Simulation summary

MgCuAu4 (#12) by r²SCAN => Drude plasma frequency 7.32 eV, RMS Fermi velocity 11.2 ×10⁵ m/s, ρλ 10.7 ×10⁻¹⁶ Ω m², lowest Drude plasma frequency 6.61 eV, largest principal value of ω$_p$ 8.09 eV, electrical resistivity times electron mean free path (ρ·λ) for transport along the best axis 8.98 ×10⁻¹⁶ Ω m²
TiMoAl6 (P4/mmm) by r²SCAN => Drude plasma frequency 1.93 eV, RMS Fermi velocity 3.16 ×10⁵ m/s, ρλ 45.7 ×10⁻¹⁶ Ω m², lowest Drude plasma frequency 1.91 eV, largest principal value of ω$_p$ 1.98 eV, electrical resistivity times electron mean free path (ρ·λ) for transport along the best axis 45.1 ×10⁻¹⁶ Ω m²